At the r²SCAN+rVV10 level, a surface Hf atom (bonded to 7 O, and to N of the adsorbate; 1.8 Å below the adsorbate-free surface's top heavy atom) beside intact adsorbed NH on hydroxylated m-HfO2(-111) with terminal and bridging OH coverages of 2.3 and 2.3 nm⁻² (surface coverage 0.76 nm⁻²) shows a min. Hf-O bond distance of 2.06 Å, a maximum bond distance r_max(Hf–O) of 2.48 Å and an interatomic distance of the Hf-N bond (substrate to adsorbate) of 2.31 Å.